Calculated properties

Formula & Case & Functional & Remark & Zn 2p core-level binding energy shift relative to the Zn average in the defect-free film [eV] \\
\hline
amorphous InGaZnO4 quenched at 270 K/ps & Zn atom (neighbours O at 1.98, 2.07, 2.12 and 2.17 Å; H at 1.73 Å; nearest metal Zn at 2.78 Å; 1.73 Å from the defect) at interstitial H (charge -1; as H on metal; nearest metals Zn at 1.7 Å, In at 1.9 Å, Zn at 2.6 Å, Ga at 2.8 Å and Ga at 3.0 Å) & HSE06 ΔSCF on r²SCAN geometries & not checked against measurements; a learned potential made the glass; usually not the lowest form at this charge; without the cell's charged background, about 0.2 eV higher per unit of positive charge & 0.17 \\